Simulation summary

Formula, System, Theory, Remark, Result
rutile-type GeO2(110) slab with 2.8 HBr per nm² adsorbed on its originally bare surface, "reaction HBr(g) → HBr(surface, split or whole), cell area 1.07 nm²", r2SCAN+rVV10, not checked against measurements; sensitive to the slab's thickness, ΔEr averaged over coverage from 0 to this value -1.88 eV; mean reaction energy between 1.9 nm⁻² and this coverage -1.79 eV
"GaAs (110) surface, bare before adsorption, with 5.9 × 10¹⁴ Br atoms/cm² adsorbed", "reaction HBr(g) → Br(surface) + 1/2 H2(g), cell area 1.35 nm²", HSE06//r2SCAN+rVV10, "r2SCAN+rVV10 missed its lab check on metals; a rebuilt layer, which a real surface needn't reach", ΔEr averaged over coverage from 0 to this value -0.92 eV
"initially bare 4H-SiC(11-20), after adsorbing 22.4 H per nm²", "reaction 1/2 H2(g) → H(surface), 1.07 nm² cell", r2SCAN+rVV10, "this method missed its lab check on metals; a rebuilt layer, which a real surface needn't reach", ΔEr averaged over coverage from 0 to this value -0.83 eV; mean reaction energy between 18.7 nm⁻² and this coverage 0.08 eV
N/Rh(111) with 4.0 N atoms nm⁻² adsorbed on the originally clean surface, "reaction 1/2 N2(g) → N(surface), cell area 0.75 nm²", r2SCAN+rVV10, this method missed its lab check; its electronic state is in doubt; r2SCAN+rVV10's magnetism here may be an artefact, ΔEr averaged over coverage from 0 to this value -0.49 eV; mean reaction energy between 1.3 nm⁻² and this coverage -0.44 eV
"S/Ge(100), coverage 3.1 S nm⁻², adsorbed on the clean p(2×2) buckled-dimer reconstruction", "reaction 1/2 S2(g) → S(surface), cell area 1.28 nm²", r2SCAN+rVV10, "this method missed its lab check on metals; a rebuilt layer, which a real surface needn't reach", ΔEr averaged over coverage from 0 to this value -1.78 eV; mean reaction energy between 1.6 nm⁻² and this coverage -1.83 eV
"mixed H/I-terminated Si(110), made from the one-H-per-top-Si-atom surface by replacing 9.6 H per nm² with I", "reaction H(surface) + 1/2 I2(g) → I(surface) + 1/2 H2(g), cell area 1.25 nm²", HSE06//r2SCAN+rVV10, "r2SCAN+rVV10 missed its lab check on metals; a rebuilt layer, which a real surface needn't reach", ΔEr averaged over coverage from 0 to this value -0.27 eV